Computed values

Formula; Symmetry; System; Theory; Semilocal ionisation potential IP = E_vac − EV [eV]; Electron affinity (semilocal DFT) [eV]
(010)-oriented Mg2CdS3 surface; Fdd2, no. 43; atoms: as cut; r2SCAN+rVV10; 5.65; 2.58